Simulation summary

NbRu3Si4 in R3 (constrained to the NbCo3Si4 lattice) was studied in r2SCAN, where its density of states within about 0.2 eV of the Fermi level equals 0.460 states/eV per atom.

RuAgZn2 in Fm-3m was studied in PBEsol, where its bulk modulus equals 165 GPa.